When hexagonal NbS (#187) is calculated with rev-vdW-DF2, the density of states within about 0.2 eV of the Fermi level is 0.629 states/eV per atom and the mean Fermi velocity is 5.545 10⁵ m/s.